bare monoclinic HfO2(001), ordered monolayer of the carboxylic acid C13H26O2 (R-COOH → RCOO* + H*, R = dodecyl, H* on a surface anion), 3.79 molecules per nm², 1 per cell | rev-vdW-DF2 (remark: this kind of calculation missed its lab check; includes a rearrangement of the surface) | SAM thickness (uncoated surface's top atom to molecules' top atom, H atoms excluded): 11.4 angstrom
clean Cu(111) single-crystal surface, ordered monolayer of the carboxylic acid C5H10O2 (R-COOH → RCOO* + ½ H2, R = butyl), surface density 4.55 molecules per nm², 1 in each cell | rev-vdW-DF2 (remark: this kind of calculation missed its lab check) | SAM thickness (uncoated surface's top atom to molecules' top atom, H atoms excluded): 6.9 angstrom
clean Ag(111) single-crystal surface, ordered monolayer of the phosphonic acid C18H39O3P (R-PO(OH)2 → RPO3H* + ½ H2, R = octadecyl), surface density 3.47 molecules per nm², 1 in each cell | rev-vdW-DF2 (remark: this kind of calculation missed its lab check) | SAM thickness (uncoated surface's top atom to molecules' top atom, H atoms excluded): 17.2 angstrom
α-Al$_2$O$_3$ (surface orientation (0001), no adsorbates), ordered monolayer of the thiol C12H23F3S (R-SH → RS* + H*, R = 12,12,12-trifluorododecyl, H* on a surface anion), surface density 3.83 molecules per nm², 3 in each cell | rev-vdW-DF2 (remark: this kind of calculation missed its lab check; includes a rearrangement of the surface; a surface atom has sunk, which raises the work function, and another form may be as low) | SAM thickness (uncoated surface's top atom to molecules' top atom, H atoms excluded): 13.7 angstrom
bare TiN(100), ordered monolayer of the thiol C11H24OS (R-SH → RS* + ½ H2, R = 11-hydroxyundecyl), 3.74 molecules per nm², 1 per cell | rev-vdW-DF2 (remark: this kind of calculation missed its lab check) | SAM thickness (uncoated surface's top atom to molecules' top atom, H atoms excluded): 11.1 angstrom
clean Mo(110) single-crystal surface, ordered monolayer of the thiol C12H26S (R-SH → RS* + ½ H2, R = dodecyl), surface density 3.58 molecules per nm², 1 in each cell | rev-vdW-DF2 (remark: this kind of calculation missed its lab check) | SAM thickness (uncoated surface's top atom to molecules' top atom, H atoms excluded): 12.2 angstrom
clean Co(0001) single-crystal surface, ordered monolayer of the amine C12H27N (R-NH2 → RNH2*, R = dodecyl), surface density 5.44 molecules per nm², 2 in each cell | rev-vdW-DF2 (remark: this kind of calculation missed its lab check) | SAM thickness (uncoated surface's top atom to molecules' top atom, H atoms excluded): 16.4 angstrom
bare Ru(0001), ordered monolayer of the carboxylic acid C11H5F17O2 (R-COOH → RCOO* + ½ H2, R = 1H,1H,2H,2H-perfluorodecyl), 3.17 molecules per nm², 2 per cell | rev-vdW-DF2 (remark: this kind of calculation missed its lab check) | SAM thickness (uncoated surface's top atom to molecules' top atom, H atoms excluded): 13.8 angstrom
pristine anatase TiO$_2$(101), ordered monolayer of the sulfonic acid C18H38O3S (R-SO3H → RSO3* + H*, R = octadecyl, H* on a surface anion), surface density 2.58 molecules per nm², 1 in each cell | rev-vdW-DF2 (remark: this kind of calculation missed its lab check) | SAM thickness (uncoated surface's top atom to molecules' top atom, H atoms excluded): 12.7 angstrom
adsorbate-free monoclinic WO$_3$(001) surface, ordered monolayer of the thiol C6H6S (R-SH → RS* + H*, R = phenyl, H* on a surface anion), surface density 3.69 molecules per nm², 2 in each cell | rev-vdW-DF2 (remark: this kind of calculation missed its lab check; protons moved, so the layer isn't quite the equation's product) | SAM thickness (uncoated surface's top atom to molecules' top atom, H atoms excluded): 3.6 angstrom
bare W(110), ordered monolayer of the carboxylic acid C12H24O3 (R-COOH → RCOO* + ½ H2, R = 11-hydroxyundecyl), 3.54 molecules per nm², 1 per cell | rev-vdW-DF2 (remark: this kind of calculation missed its lab check; a carboxylate has bent over, and binds through its carbon too) | SAM thickness (uncoated surface's top atom to molecules' top atom, H atoms excluded): 10.9 angstrom
unmodified Cu$_2$O (111) surface, ordered monolayer of the carboxylic acid C5H10O2 (R-COOH → RCOO* + H*, R = butyl, H* on a surface anion), surface density 4.84 molecules per nm², 3 in each cell | rev-vdW-DF2 (remark: this kind of calculation missed its lab check; a non-stoichiometric surface may be more stable; not every molecule is bonded to the surface; protons moved, so the layer isn't quite the equation's product; includes a rearrangement of the surface) | SAM thickness (uncoated surface's top atom to molecules' top atom, H atoms excluded): 7.0 angstrom
clean Ta(110) single-crystal surface, ordered monolayer of the carboxylic acid C13H26O2 (R-COOH → RCOO* + ½ H2, R = dodecyl), surface density 4.35 molecules per nm², 1 in each cell | rev-vdW-DF2 (remark: this kind of calculation missed its lab check; a carboxylate has bent over, and binds through its carbon too) | SAM thickness (uncoated surface's top atom to molecules' top atom, H atoms excluded): 14.8 angstrom
clean Ir(111) single-crystal surface, ordered monolayer of the phosphonic acid C8H19O3P (R-PO(OH)2 → RPO3H* + ½ H2, R = octyl), surface density 3.93 molecules per nm², 1 in each cell | rev-vdW-DF2 (remark: this kind of calculation missed its lab check) | SAM thickness (uncoated surface's top atom to molecules' top atom, H atoms excluded): 9.8 angstrom
clean Ni(111) single-crystal surface, ordered monolayer of the thiol C4H10S (R-SH → RS* + ½ H2, R = butyl), surface density 4.81 molecules per nm², 1 in each cell | rev-vdW-DF2 (remark: this kind of calculation missed its lab check) | SAM thickness (uncoated surface's top atom to molecules' top atom, H atoms excluded): 6.3 angstrom
β-Si3N4(0001) with 6.0 OH and 6.0 NH per nm², ordered monolayer of the aminosilane C22H49NSi (O-H* + R-SiMe2(NMe2) → O-SiMe2R* + HNMe2, R = octadecyl), 2 molecules per nm², 1 per cell | rev-vdW-DF2 (remark: this kind of calculation missed its lab check) | SAM thickness (uncoated surface's top atom to molecules' top atom, H atoms excluded): 10.8 angstrom